r2SCAN+U run on Cs2PuCl5 (Pnma, No. 62) finished: magnetic polarization J = 0.20 T